DFT results

Crystal & Symmetry & System & Functional & Remark & Surface energy [J/m2] \\
\hline
(112̄0)-oriented hexagonal intermetallic Mo₂Ru₃Ni surface & P6̄m2, no. 187 & 6.8 Å film & MACE-MPA-0 (machine-learned potential) & - & 2.67 \\
hexagonal calcium gold arsenide (CaAuAs) & P6₃mc, no. 186 & (112̄0) surface, 4.4 Å film & LDA & doubtful: it includes the strain energy of another functional's geometry & 1.04 \\
CsICl6 & R-3m & (11-20) surface, 20.0 Å film & HSE06 & - & 0.02 \\
LaZn2GaGe & Imm2 & (100) surface, 8.5 Å film & r2SCAN+SOC & doubtful: it includes the strain energy of another functional's geometry & 1.01 \\
BaCuAs & I41md & (110) surface, 6.2 Å film & HISS & doubtful: it includes the strain energy of another functional's geometry & 0.57 \\
tetragonal lead cadmium sulfide (Pb₄CdS₅) & I4/m, no. 87 & (001) surface, 8.8 Å film & TM & doubtful: it includes the strain energy of another functional's geometry & 0.33 \\
(010)-oriented monoclinic Sr₂Bi₂O₂S₃ surface & C2/m, no. 12 & 7.9 Å film & SCAN+rVV10 & doubtful: it includes the strain energy of another functional's geometry & 0.72 \\
Ag2HgSI2 & Cmc21 & (100) surface, 6.8 Å film & r²SCAN & - & 0.16 \\
TlNiGaF6 & P312 & (11-20) surface, 7.8 Å film & PET-OMat-S (machine-learned potential) & - & 0.46 \\
tetragonal titanium niobium antimonide (TiNbSb) & P4/nmm, no. 129 & (100) surface, 8.8 Å film & LDA & doubtful: it includes the strain energy of another functional's geometry & 2.05 \\
(110)-oriented cubic intermetallic CrIrGa₂ surface & Fm3̄m, no. 225 & 4.3 Å film & HSE06 & doubtful: it includes the strain energy of another functional's geometry & 1.26 \\
(100)-oriented tetragonal intermetallic MoRh₄Pt₄ surface & I4/mmm, no. 139 & 8.2 Å film & SOGGA & doubtful: it includes the strain energy of another functional's geometry & 2.93 \\